| Crystal | Space group | System | Method | Remark | EA [eV] | experiment |
|---|---|---|---|---|---|---|
| AgCd$_2$AlO$_4$(100) slab | I$\bar{4}$2m | 12.6 Å film | DFT-r2SCAN | - | 6.3 | - |
| Hg$_4$ZnSe$_2$Te$_3$(100) slab | Imm2 | 6.6 Å film | DFT-r2SCAN | - | 4.3 | - |
| GeTe (germanium telluride) | P2$_1$2$_1$2$_1$ | ultrathin sheet, 1 layer | r²SCAN+rVV10 | - | 3.6 | GeTe (R3m): electron affinity = 4.2 eV (2e+20 carriers per cm³, from Al-Al2O3-GeTe junction, tunnelling) |
| MgCd3STe3 | R3m | (11-20) surface, 4.5 Å film | DFT-r2SCAN | - | 3.3 | - |
| RbK5P2 | P3m1 | (11-20) facet, 5.7 Å thick | DFT-HSE06 | - | 1.6 | - |
| HfTe | - | (11$\bar{2}$0) thin film, about 7 Å thick, with Se for the outermost Te | DFT-PBEsol | - | 3.6 | - |
| Cs$_2$AgNbS$_4$(010) slab | Fddd | 14.1 Å film | DFT-PBEsol | - | 2.9 | - |
| K$_2$Pt(111) slab | Fm$\bar{3}$m | 8.6 Å film | DFT-PBEsol | - | 1.5 | - |
| Mg$_2$ZnN$_2$(100) slab | C2/m | 4.6 Å film | HISS | - | 3.7 | - |
| Cs$_4$TlCl$_5$(110) slab | I4 | 15.1 Å film | N12 | - | 1.1 | - |
| Sn$_2$HfF$_8$ | - | neutral vacancy on the F sublattice (site 3 of 3) in a sheet, 33-atom cell | DFT-HSE06 | doubtful | 3.0 | - |
| Hf$_3$Ti$_2$S$_2$Se$_8$ | C2/m | ultrathin sheet, 2 layers | rVV10 | - | 5.5 | - |
| Ge$_3$Si$_2$C(100) slab | I$\bar{4}$m2 | 3.7 Å film, hydrogen-capped | vdW-DF3-opt2 | - | 3.7 | - |
| Sn$_2$Ge$_3$S$_2$Se$_3$(010) slab | Cm | 4.0 Å film | DFT-HSE06 | - | 3.6 | - |
| In$_4$AlAs$_3$Sb$_2$(11$\bar{2}$0) slab | R3m | 4.4 Å film | DFT-PBEsol | - | 3.7 | - |
| Cd$_5$S$_2$Se$_3$(11$\bar{2}$0) slab | R3m | 4.2 Å film | DFT-PBEsol | - | 3.8 | - |